crystal  symmetry  case  method  remark  result  experiment
half-Heusler YNiSb  -  -  LDA  -  incompressibility 110 GPa  -
KRbInAgCl6  #216  -  r²SCAN  -  theoretical density 3.321 g/cc; average distance from each atom to its closest neighbor 2.767 Å; unit cell dimension a 10.38 Å; average Ag-site bond length (6 nearest neighbors) 2.670 Å  -
GaAl2Sb3  I-4m2  +1% uniaxial strain along [001], other dimensions held  PBE  -  harmonic mean of the directional hole effective masses 0.122 mₑ; strain-induced change in total energy 0.720 meV/atom; uniaxial stress (tension positive) 0.749 GPa  -
α-germanium nitride  -  -  r²SCAN  -  unit cell dimension a 8.223 Å; unit-cell parameter c 5.946 Å; theoretical density 5.225 g/cc; average distance from each atom to its closest neighbor 1.834 Å  a = 8.196, c = 5.93 Å (α), density = 5.25 g/cm³ (α)
Pt5SbPb  #123  -  vdW-DF-cx  -  mean atomic volume 18.5 Å^3/atom  -
LiAgSe  #4  -  r²SCAN  -  calculated bandgap energy 0.30 eV  -
In3AsSb2  #44  uniaxial [100] strain of +1.5%  PBE  -  strain-induced change in total energy 1.178 meV/atom; uniaxial stress (tension positive) 0.728 GPa  -
TiNbO4  #119  uniaxial [100] strain of -0.75%  PBE  -  calculated bandgap energy 0.00 eV  -
Ga3PAsSb  Imm2  -  PET-MAD-S 1.6+D3(BJ) (machine-learned potential)  -  incompressibility 65 GPa  -
ordered Sc0.5In0.5N  #123  -  PBE  without LO-TO splitting  maximum zone-center phonon frequency (no LO-TO splitting) 517 1/cm  -
HfZrTi2Si4  #6  -  PBEsol  -  mean atomic volume 15.8 Å^3/atom  -
SnF2Br2  #65  (010) in-plane biaxial strain of -1.2%  r²SCAN+D3(BJ)  -  maximum distance from Sn to its first-shell neighbors 2.064 Å; out-of-plane strain ε_⊥ for the (010) orientation 0.299 %  -
Bi2Sb2Se3Te3  #160  -  PBE+D3(BJ)  doubtful: the gap is so narrow that the bands may be inverted  m_e* 0.12 mₑ  -
4H-SiC  P63mc  started as P63mc  GFN1-xTB (tight binding)  -  incompressibility 204 GPa  bulk modulus = 220 GPa (4H, 300 K)
HfTi2VO8  #47  uniaxial [001] strain of +2%  PBEsol  -  net magnetic moment μ 0.08 Bohr magnetons per atom  -
RuIrNiAl3  #99  -  PBEsol  -  DOS within ~0.2 eV of E_F 0.282 states/eV per atom  -